Sn3Ge3Si2 [Pmm2]
functional: PBE+D3(BJ)
formation energy per atom: 0.12 eV/atom